Q: What does PBEsol on r²SCAN geometries give for interstitial Bi in amorphous Al2O3 (net charge -1, Fermi energy at midgap, cell average over ground-state sites) (remark: not checked against measurements; a learned potential made the glass)?
A: The solution energy relative to bulk Bi is 4.22 eV and the incorporation energy relative to an isolated Bi atom is 1.32 eV.

Q: What does HSE06 on r²SCAN geometries give for an O atom (bonded to 1 In, 1 Ga and 1 Zn; 3.59 Å from the defect) at an O vacancy (charge 0; the missing O was bonded to 2 Ga and 1 Zn; nearest metals Ga at 2.1 Å, Ga at 2.4 Å, Zn at 2.6 Å, In at 3.6 Å and In at 3.6 Å) in InGaZnO4 in a low-density amorphous state at 4.75 g/cm³ (remark: such values missed their lab check; a learned potential made the glass)?
A: The electric quadrupole coupling constant C_Q of the O-17 nucleus is 4.96 MHz.

Task: estimate the LC-ωPBE-D3(BJ)/SMD//B3LYP-D4 result for the hydrolysis of the Si-Si bond in SiH2(OH)-Si(SiH3)3 (a cluster model of silicon) in aqueous solution (adduct-free direct route in pure H₂O, 3 explicit waters in addition to the reactants) (remark: this method missed its lab check; the change with temperature is unreliable).
Answer: log10 of the reaction rate per bond in 1/s from the Eyring equation for pure water at 80 °C -1.0 and log10 of the reaction rate per bond in 1/s from the Eyring equation for pure water at 160 °C 0.3

Q: What does RPBE//rev-vdW-DF2 give for the reaction Rh(C2H4)* → Rh* + C2H4* on Si-terminated MnP-type RhSi(011) (axes b < a < c) (remark: this method puts whole depositions too far uphill)?
A: The reaction energy with each species adsorbed separately is 0.50 eV.

Task: estimate the harmonic transition-state theory on rev-vdW-DF2 result for the reaction TiNI2* + H* → TiNI* + HI* on N/Ti-terminated TiN(100) (remark: this method missed its lab check on barriers; only an estimate, as no saddle converged).
Answer: log10 of the forward reaction rate per site in s⁻¹ at unit coverages and 200 °C -9.9, log10 of the forward reaction rate per site in s⁻¹ at unit coverages and 300 °C -5.6 and log10 of the forward reaction rate per site in s⁻¹ at unit coverages and 400 °C -2.6

Q: What does r2SCAN give for the Pd_Hf defect in monoclinic HfO2 in P21/c (spin-polarized, total moment 1 μB at charge state -1 and 0 μB at charge state -2, not the lowest-energy structure but a metastable one at charge state -1) (remark: a lower electronic state was found; the carrier changes its orbital on the way; the host also self-traps holes; from an extrapolated curve; such barriers missed their lab check, and real ones can be far lower)?
A: The classical activation energy for hole capture at charge -2, from the CC diagram is 0.07 eV.

Task: estimate the B2GP-PLYP-D3(BJ)//ωB97X-D3(BJ) result for dissociative electron attachment to gas-phase TiF4 yielding TiF3⁻ + F (remark: not checked against measurements).
Answer: thermochemical threshold E_th(0 K) 4.79 eV

Task: estimate the r²SCAN molecular dynamics result for the N recoil in AlN in P63mc (wurtzite-type, 192-atom supercell at 0 K, recoil atom 4-fold coordinated by Al, launched along [-0.37 1 -0.63 0.32], 20° from head-on with a bonding partner, Al atom 1.8 Å along the launch line and 0.7 Å off it) (remark: not checked against measurements).
Answer: E_d (any lasting lattice damage) 37.4 eV and E_d (Frenkel defect, not necessarily of the primary knock-on atom) 37.4 eV

Q: What does scalar-relativistic LDA give for an isolated Li⁰–Cr⁰ atom pair (lowest-lying state found, measured from the free-atom dissociation limit) (remark: not checked against measurements)?
A: The E_int at R = 0.3 Å is 698.0 eV, the E_int at R = 0.35 Å is 475.4 eV, the E_int at R = 0.4 Å is 334.7 eV, the E_int at R = 0.45 Å is 243.3 eV, the E_int at R = 0.5 Å is 181.9 eV and the E_int at R = 0.6 Å is 107.9 eV.

Q: What does HSE06 on r²SCAN geometries give for an O atom (bonded to 4 Zn; 3.26 Å from the defect) (the higher in coupling of 2 such) at an O vacancy holding one H (charge -1; as H on metal; the missing O was bonded to 1 In and 3 Zn; nearest metals Zn at 1.5 Å, Zn at 2.0 Å, Zn at 2.1 Å, In at 2.1 Å and In at 3.5 Å) in amorphous In-Zn oxide (In:Zn = 1:3) (remark: such values missed their lab check; a learned potential made the glass; it may ionize in a larger cell; metals trap two of the electrons, and in HSE06 such forms are almost never as stable as charge +1)?
A: The electric quadrupole coupling constant C_Q of the O-17 nucleus is 1.77 MHz.

Task: estimate the scalar-relativistic Hartree-Fock result for an isolated Sr⁰–Sn⁰ atom pair (head-on approach along the lowest potential curve found, at the stated c.m. energy) (remark: not checked against measurements).
Answer: turning-point distance for a collision energy of 1000 eV 0.694 Å and turning-point distance for a collision energy of 3000 eV 0.4868 Å

Task: estimate the PBEsol at r²SCAN's lattice result for F on O's site in monoclinic ZrO2 in P21/c (charge +1, at a 3-fold site of O, C1 symmetry, atom: the defect's F, with 3 Zr and 2 O as neighbours).
Answer: highest single-atom vibrational wavenumber with all other atoms frozen 437 cm-1